Relaxed structures from a DFT study of As on Ga's site at the perfect screw dislocation in GaP (F-43m)

They can include metastable forms and reference structures, such as a clean host or a free molecule. Learned potentials proposed many of the starting structures, and made any amorphous part.

The defect in the dipole's cell (AsGa287P288, charge -1, net moment 1 μB), relaxed in r2SCAN:
576
Lattice="20.4179 -18.8984 1.9269 19.8643 18.8984 -1.9277 0 0 15.4207" pbc="T T T"
Ga 28.948 9.843 -0.949
P 13.308 8.989 -0.717
P 26.708 9.102 -0.741
P 24.494 5.945 -0.553
Ga 13.307 6.631 -0.646
Ga 15.532 9.792 -0.574
Ga 22.236 9.867 -0.556
Ga 24.45 13.039 -0.583
P 17.8 5.891 -0.484
Ga 20.024 6.698 -0.472
P 20.01 9.06 -0.514
P 15.528 12.152 -0.541
P 22.224 12.23 -0.495
Ga 17.747 12.961 -0.458
Ga 17.833 3.533 -0.342
P 17.724 15.32 -0.317
Ga 19.935 16.14 -0.29
Ga 39.132 0.385 0.019
P 19.86 18.494 -0.034
P 26.818 -0.461 0.086
Ga 5.559 0.461 0.095
P 24.678 -3.564 0.388
Ga 13.579 -2.837 0.367
P 5.472 2.807 0.368
Ga 34.566 3.487 0.405
Ga 26.913 -2.8 0.506
P 32.346 2.684 0.554
Ga 7.699 3.554 0.608
Ga 11.35 -6.047 0.737
P 11.396 -3.728 0.659
P 7.7 5.923 0.713
P 29.218 -6.679 0.83
Ga 30.075 6.674 0.835
P 30.08 9.045 0.929
As 28.957 -0.555 1.008
Ga 9.933 6.669 1.03
P 9.939 9.032 0.954
P 9.089 -6.693 1.065
Ga 27.906 3.551 1.05
P 27.841 5.929 1.115
Ga 31.44 -5.9 1.162
P 31.415 -3.521 1.233
Ga 12.179 9.781 1.169
Ga 25.593 9.889 1.221
P 12.242 2.681 1.295
P 14.441 5.858 1.324
P 25.59 12.257 1.298
Ga 6.766 -2.659 1.446
Ga 16.667 6.659 1.421
Ga 23.372 6.727 1.377
P 16.658 9.02 1.37
P 23.362 9.092 1.355
Ga 18.882 9.827 1.415
Ga 14.402 12.934 1.376
P 4.553 -3.495 1.512
Ga 33.646 -2.805 1.533
P 10.306 -0.548 1.502
P 25.665 2.775 1.493
Ga 14.458 3.497 1.47
P 21.147 5.921 1.462
P 18.869 12.187 1.463
Ga 21.09 12.997 1.456
P 18.956 2.744 1.621
Ga 21.173 3.558 1.6
P 21.057 15.356 1.609
Ga 12.445 0.357 1.846
P 16.832 -0.43 1.95
P 23.424 -0.393 1.93
P 33.533 -0.45 1.875
Ga 2.188 0.422 1.922
Ga 19.04 0.39 1.898
Ga 25.606 0.419 1.87
Ga 35.767 0.364 1.944
P 6.685 -0.321 2.002
P 19.213 -16.157 2.196
Ga 21.428 -15.341 2.213
P 21.334 -3.551 2.211
Ga 16.89 -2.788 2.19
P 21.407 -12.983 2.348
P 14.676 -3.601 2.313
Ga 23.551 -2.743 2.251
P 35.721 2.715 2.282
Ga 4.356 3.583 2.308
Ga 16.931 -12.245 2.39
Ga 23.629 -12.182 2.423
P 16.929 -9.88 2.442
Ga 19.153 -9.077 2.396
P 19.144 -6.715 2.351
Ga 14.682 -5.961 2.44
Ga 21.366 -5.91 2.358
P 14.707 -13.042 2.481
P 23.625 -9.823 2.454
P 25.848 -6.672 2.52
Ga 10.198 -2.796 2.497
Ga 12.454 -9.108 2.643
Ga 25.851 -9.024 2.587
P 28.095 -3.568 2.568
P 8.826 2.885 2.623
Ga 31.242 3.509 2.601
P 12.46 -6.75 2.662
Ga 28.091 -5.916 2.727
P 31.218 5.88 2.71
Ga 8.744 0.565 2.895
Ga 28.95 9.853 2.902
P 11.081 5.868 3.025
P 32.601 -6.764 3.08
Ga 7.964 -5.857 3.052
P 28.969 2.943 3.067
Ga 11.08 3.498 3.121
Ga 26.726 6.715 3.081
P 13.303 9.009 3.143
P 26.716 9.087 3.11
P 7.987 -3.48 3.215
Ga 30.301 -2.814 3.206
Ga 28.8 0.66 3.182
Ga 13.311 6.646 3.214
P 24.494 5.941 3.293
P 20.007 9.053 3.341
Ga 15.532 9.798 3.282
Ga 22.232 9.86 3.297
P 15.524 12.159 3.316
Ga 24.447 13.031 3.265
P 34.812 -3.605 3.43
Ga 24.524 3.577 3.404
P 17.793 5.879 3.371
Ga 20.017 6.69 3.381
P 22.222 12.223 3.358
Ga 17.745 12.966 3.399
Ga 3.405 -2.721 3.498
P 15.594 2.705 3.457
P 22.3 2.775 3.541
Ga 17.818 3.518 3.515
P 17.718 15.326 3.542
Ga 37.022 -2.789 3.554
Ga 19.93 16.145 3.571
P 3.263 -0.375 3.83
P 36.965 -0.432 3.804
P 26.767 -0.35 3.831
Ga 15.639 0.359 3.82
Ga 22.338 0.42 3.823
Ga 39.166 0.389 3.848
P 19.849 18.5 3.837
P 13.39 -0.455 3.919
P 20.148 -0.407 3.851
Ga 5.444 0.428 3.915
Ga 32.578 0.362 3.928
P 22.558 -16.123 4.118
P 18.006 -3.58 4.132
Ga 20.218 -2.763 4.108
Ga 18.079 -15.379 4.155
P 24.687 -3.511 4.244
Ga 13.527 -2.806 4.221
P 5.485 2.798 4.225
P 18.061 -13.016 4.297
Ga 20.283 -12.208 4.284
P 20.277 -9.846 4.326
P 22.493 -6.679 4.312
Ga 18.028 -5.939 4.272
Ga 26.912 -2.707 4.338
P 30.445 -0.566 4.315
Ga 34.594 3.497 4.274
P 24.755 -12.958 4.357
Ga 15.811 -9.105 4.386
Ga 22.503 -9.042 4.366
P 15.808 -6.745 4.354
Ga 24.721 -5.876 4.402
P 32.377 2.689 4.443
Ga 13.586 -12.261 4.452
Ga 26.982 -12.174 4.531
P 13.589 -9.903 4.525
P 26.983 -9.82 4.538
P 11.28 -3.504 4.495
Ga 7.689 3.67 4.506
Ga 11.299 -5.901 4.585
P 7.685 5.998 4.583
P 29.236 -6.73 4.696
Ga 30.077 6.679 4.698
Ga 29.225 -9.082 4.767
P 9.945 9.034 4.819
P 30.078 9.047 4.78
P 9.08 -6.673 4.924
Ga 9.94 6.675 4.889
Ga 31.492 -6.052 5.002
P 27.834 5.957 5.002
P 31.526 -3.73 5.057
Ga 27.83 3.598 5.086
Ga 12.183 9.782 5.052
Ga 25.584 9.885 5.065
P 12.23 2.632 5.182
P 14.436 5.84 5.182
Ga 23.369 6.72 5.229
P 16.656 9.016 5.224
P 23.358 9.084 5.207
P 25.576 12.247 5.152
Ga 14.406 12.928 5.244
Ga 6.784 -2.695 5.275
Ga 14.453 3.471 5.337
P 21.144 5.919 5.315
Ga 16.664 6.651 5.277
Ga 18.882 9.825 5.269
P 18.872 12.188 5.317
Ga 21.095 13.001 5.309
P 4.559 -3.508 5.361
Ga 33.709 -2.845 5.376
P 25.614 2.809 5.362
Ga 8.717 0.522 5.514
P 18.956 2.743 5.473
Ga 21.174 3.559 5.45
P 21.066 15.363 5.461
P 33.774 -0.489 5.72
Ga 19.02 0.388 5.729
Ga 25.647 0.462 5.702
P 6.576 -0.37 5.792
P 16.824 -0.438 5.75
P 23.449 -0.37 5.783
Ga 2.189 0.424 5.809
Ga 35.925 0.363 5.792
Ga 12.361 0.321 5.917
P 19.221 -16.155 6.047
Ga 16.879 -2.792 6.033
Ga 21.434 -15.342 6.064
P 14.667 -3.608 6.139
P 21.338 -3.542 6.071
Ga 23.553 -2.721 6.114
P 35.754 2.707 6.136
Ga 4.355 3.586 6.148
P 21.413 -12.982 6.202
Ga 16.936 -12.239 6.249
P 19.146 -6.711 6.211
Ga 21.369 -5.903 6.217
P 14.712 -13.037 6.348
Ga 23.636 -12.177 6.278
P 16.931 -9.876 6.303
P 23.629 -9.818 6.308
Ga 19.155 -9.072 6.255
Ga 14.68 -5.968 6.282
Ga 25.859 -9.03 6.435
P 25.851 -6.669 6.367
P 28.089 -3.533 6.372
P 8.822 2.76 6.414
Ga 12.451 -9.108 6.467
P 12.451 -6.747 6.458
Ga 28.087 -5.895 6.543
Ga 31.181 3.503 6.486
Ga 10.198 -2.89 6.565
P 30.431 -0.587 6.586
P 31.204 5.876 6.571
Ga 28.946 9.845 6.76
Ga 7.944 -5.871 6.917
Ga 30.345 -2.919 6.883
P 10.296 -0.566 6.908
P 11.069 5.862 6.879
Ga 26.7 6.764 6.944
P 32.601 -6.763 6.985
P 28.951 2.783 6.971
Ga 11.043 3.497 6.953
P 13.31 8.987 7.002
P 26.703 9.115 6.964
P 7.948 -3.508 7.1
Ga 13.309 6.628 7.069
Ga 15.534 9.79 7.14
Ga 24.45 13.04 7.122
P 17.802 5.89 7.229
P 24.484 5.952 7.154
Ga 20.026 6.696 7.239
P 20.011 9.058 7.197
Ga 22.236 9.866 7.151
P 15.529 12.15 7.176
P 22.224 12.23 7.214
P 34.811 -3.614 7.312
Ga 3.416 -2.711 7.348
P 15.624 2.711 7.321
Ga 24.503 3.59 7.296
Ga 17.748 12.961 7.256
Ga 37.018 -2.793 7.422
P 22.285 2.779 7.403
Ga 17.837 3.531 7.373
P 17.724 15.32 7.4
Ga 19.934 16.14 7.424
Ga 32.496 0.312 7.569
P 3.341 -0.362 7.694
P 20.118 -0.401 7.704
P 26.693 -0.384 7.67
P 36.965 -0.44 7.71
Ga 15.804 0.369 7.679
Ga 22.321 0.424 7.671
Ga 39.155 0.388 7.731
P 19.857 18.494 7.688
P 13.65 -0.481 7.761
Ga 5.559 0.462 7.807
Ga 28.82 0.557 7.88
P 22.555 -16.118 7.977
Ga 18.097 -15.37 8.011
P 17.993 -3.572 7.987
Ga 20.209 -2.756 7.963
Ga 20.29 -12.205 8.138
Ga 18.02 -5.933 8.128
P 24.696 -3.519 8.092
Ga 13.58 -2.837 8.08
P 5.473 2.808 8.08
Ga 34.579 3.47 8.114
P 18.07 -13.011 8.151
P 24.759 -12.952 8.215
P 20.282 -9.844 8.181
Ga 15.802 -9.1 8.243
Ga 22.507 -9.04 8.221
P 15.797 -6.736 8.211
P 22.498 -6.68 8.166
Ga 26.922 -2.711 8.192
Ga 13.574 -12.25 8.312
Ga 24.724 -5.878 8.255
P 32.359 2.635 8.263
Ga 7.699 3.556 8.319
Ga 26.98 -12.15 8.414
P 13.57 -9.879 8.38
P 26.984 -9.796 8.405
Ga 11.35 -6.046 8.448
P 11.397 -3.728 8.371
P 7.701 5.925 8.424
P 29.224 -6.689 8.534
Ga 29.227 -9.054 8.618
Ga 30.081 6.693 8.563
P 30.083 9.059 8.64
Ga 9.934 6.672 8.743
P 9.94 9.036 8.668
P 9.089 -6.691 8.774
P 27.824 6.021 8.84
Ga 31.45 -5.928 8.858
P 31.439 -3.555 8.917
Ga 27.842 3.689 8.901
Ga 12.178 9.793 8.884
Ga 25.587 9.904 8.929
P 12.243 2.681 9.008
P 14.443 5.859 9.039
P 25.588 12.267 9.006
Ga 16.669 6.66 9.134
Ga 23.369 6.735 9.092
P 16.659 9.021 9.084
P 23.361 9.098 9.065
Ga 18.883 9.827 9.127
Ga 14.397 12.942 9.089
P 4.553 -3.494 9.221
Ga 33.668 -2.807 9.227
Ga 6.766 -2.658 9.156
P 10.307 -0.547 9.213
P 25.639 2.805 9.213
Ga 14.46 3.498 9.183
P 21.148 5.921 9.176
P 18.868 12.188 9.177
Ga 21.09 12.997 9.168
P 18.961 2.744 9.339
Ga 21.178 3.559 9.321
P 21.055 15.355 9.323
P 33.542 -0.462 9.548
P 23.417 -0.377 9.639
Ga 2.185 0.423 9.638
Ga 12.447 0.358 9.559
Ga 19.053 0.393 9.635
Ga 25.597 0.435 9.558
Ga 35.77 0.356 9.635
P 16.842 -0.428 9.673
P 6.685 -0.32 9.713
P 19.222 -16.154 9.909
Ga 21.434 -15.336 9.925
P 21.341 -3.544 9.92
Ga 16.893 -2.786 9.906
P 14.678 -3.598 10.026
Ga 23.559 -2.725 9.964
P 35.722 2.706 9.995
Ga 4.356 3.587 10.019
P 21.412 -12.976 10.059
Ga 16.931 -12.249 10.1
Ga 23.635 -12.172 10.134
Ga 19.154 -9.076 10.107
P 19.147 -6.713 10.061
Ga 21.37 -5.903 10.069
P 14.706 -13.055 10.192
P 16.93 -9.883 10.152
P 23.634 -9.81 10.164
P 25.863 -6.644 10.225
Ga 14.685 -5.958 10.153
P 28.122 -3.492 10.228
Ga 10.199 -2.794 10.207
Ga 25.86 -9.003 10.295
P 8.826 2.887 10.333
Ga 31.217 3.502 10.322
Ga 12.458 -9.102 10.357
P 12.462 -6.744 10.373
Ga 28.102 -5.859 10.4
Ga 28.907 0.601 10.432
P 31.223 5.879 10.42
Ga 8.744 0.566 10.605
Ga 28.953 9.866 10.617
P 11.081 5.872 10.736
P 32.593 -6.75 10.801
Ga 7.965 -5.853 10.761
P 28.966 2.916 10.773
Ga 11.08 3.501 10.832
Ga 26.711 6.771 10.814
P 26.71 9.127 10.824
P 7.988 -3.477 10.925
Ga 30.345 -2.759 10.852
Ga 13.31 6.654 10.925
P 13.299 9.019 10.857
P 24.493 5.962 11.009
Ga 15.529 9.805 10.994
Ga 22.234 9.862 11.011
P 15.516 12.166 11.03
Ga 24.448 13.032 10.978
P 34.799 -3.599 11.149
Ga 24.528 3.599 11.137
P 17.795 5.881 11.084
Ga 20.019 6.692 11.095
P 20.008 9.054 11.053
P 22.223 12.223 11.069
Ga 17.739 12.969 11.111
Ga 3.403 -2.722 11.209
P 15.597 2.706 11.169
Ga 17.821 3.52 11.229
Ga 37.009 -2.787 11.267
P 22.313 2.781 11.266
P 17.707 15.33 11.256
Ga 19.921 16.144 11.283
P 26.879 -0.307 11.442
P 3.261 -0.376 11.543
P 36.929 -0.432 11.527
Ga 15.641 0.361 11.536
P 19.835 18.499 11.55
P 13.392 -0.453 11.632
P 20.199 -0.396 11.585
Ga 32.519 0.342 11.606
Ga 5.442 0.429 11.627
Ga 22.411 0.427 11.577
Ga 39.138 0.386 11.566
P 30.4 -0.571 11.707
P 22.559 -16.121 11.831
P 18.02 -3.573 11.844
Ga 20.235 -2.753 11.823
Ga 18.077 -15.38 11.865
P 24.716 -3.491 11.943
Ga 13.53 -2.803 11.933
P 5.484 2.799 11.936
P 18.062 -13.016 12.007
Ga 20.285 -12.205 11.995
P 20.282 -9.842 12.036
P 22.505 -6.669 12.019
Ga 18.035 -5.933 11.983
Ga 26.939 -2.651 12.019
Ga 34.57 3.489 11.983
P 24.758 -12.953 12.067
Ga 15.814 -9.103 12.097
Ga 22.508 -9.033 12.076
P 15.815 -6.741 12.065
Ga 24.734 -5.856 12.111
Ga 13.588 -12.261 12.164
Ga 26.983 -12.165 12.239
P 13.593 -9.901 12.234
P 26.986 -9.809 12.245
P 11.282 -3.499 12.205
P 32.362 2.677 12.152
Ga 7.689 3.673 12.214
Ga 11.302 -5.894 12.296
P 7.684 6.003 12.291
P 29.229 -6.694 12.387
Ga 30.086 6.694 12.414
Ga 29.222 -9.052 12.467
P 9.94 9.049 12.522
P 30.087 9.06 12.488
P 9.082 -6.662 12.635
Ga 9.938 6.688 12.595
Ga 31.479 -5.997 12.716
P 27.844 5.993 12.691
P 31.496 -3.673 12.762
Ga 27.908 3.643 12.819
Ga 12.175 9.805 12.761
Ga 25.584 9.892 12.79
P 12.229 2.634 12.891
P 14.435 5.842 12.889
P 16.656 9.018 12.933
P 23.359 9.088 12.923
P 25.576 12.252 12.868
Ga 6.785 -2.694 12.985
Ga 14.451 3.474 13.045
P 21.146 5.922 13.029
Ga 16.663 6.654 12.987
Ga 23.371 6.724 12.95
Ga 18.882 9.827 12.979
P 18.872 12.19 13.025
Ga 14.393 12.942 12.956
Ga 21.095 13.001 13.02
P 4.56 -3.508 13.072
Ga 33.679 -2.82 13.089
P 25.669 2.863 13.071
Ga 8.716 0.524 13.223
P 18.96 2.745 13.185
Ga 21.178 3.562 13.166
P 21.066 15.362 13.169
Ga 19.036 0.39 13.443
Ga 25.881 0.534 13.384
P 33.674 -0.473 13.462
P 6.577 -0.369 13.501
P 16.835 -0.435 13.46
P 23.619 -0.343 13.528
Ga 2.18 0.422 13.52
Ga 35.846 0.355 13.514
Ga 12.357 0.322 13.626
Ga 16.886 -2.789 13.742
P 19.213 -16.157 13.76
Ga 21.428 -15.344 13.775
P 14.673 -3.604 13.848
P 21.368 -3.527 13.781
Ga 23.593 -2.707 13.825
P 35.732 2.706 13.849
P 21.412 -12.982 13.912
P 19.156 -6.704 13.92
Ga 21.382 -5.893 13.925
Ga 4.352 3.585 13.858
Ga 16.933 -12.24 13.958
Ga 23.636 -12.175 13.988
P 16.934 -9.874 14.012
P 23.632 -9.815 14.017
Ga 19.158 -9.068 13.964
Ga 14.685 -5.963 13.992
P 14.711 -13.04 14.057
Ga 25.864 -9.02 14.144
P 25.862 -6.659 14.075
P 28.109 -3.496 14.072
P 8.821 2.762 14.122
Ga 12.458 -9.1 14.177
P 12.457 -6.74 14.168
Ga 28.097 -5.858 14.247
Ga 31.105 3.495 14.185
Ga 10.198 -2.889 14.275
P 31.214 5.877 14.276
Ga 7.945 -5.869 14.63
Ga 30.355 -2.766 14.596
P 10.293 -0.565 14.619
P 30.318 -0.416 14.565
P 28.969 2.604 14.561
P 11.067 5.866 14.584
P 32.584 -6.737 14.698
Ga 11.041 3.501 14.66
Ga 26.721 6.744 14.66
P 7.948 -3.506 14.811
P 34.788 -3.6 15.026
P 15.621 2.711 15.027
Ga 24.519 3.578 15.003
Ga 36.999 -2.789 15.136
Ga 3.417 -2.712 15.058
P 22.296 2.778 15.112
P 3.341 -0.364 15.401
P 20.153 -0.397 15.407
P 36.933 -0.436 15.421
Ga 32.413 0.347 15.373
Ga 15.798 0.369 15.381
Ga 22.372 0.422 15.365
P 13.646 -0.481 15.467
P 22.552 -16.12 15.687
Ga 18.079 -15.377 15.721
P 18.002 -3.568 15.694
Ga 20.22 -2.753 15.667
Ga 20.283 -12.212 15.847
Ga 18.025 -5.93 15.836
P 18.064 -13.017 15.861
P 24.758 -12.954 15.925
P 20.276 -9.852 15.89
Ga 22.5 -9.053 15.93
P 15.801 -6.732 15.92
P 22.488 -6.697 15.877
Ga 13.571 -12.244 16.019
Ga 15.805 -9.096 15.952
Ga 24.713 -5.91 15.966
Ga 26.979 -12.149 16.123
P 13.575 -9.873 16.089
P 26.984 -9.796 16.114
Ga 29.226 -9.043 16.325
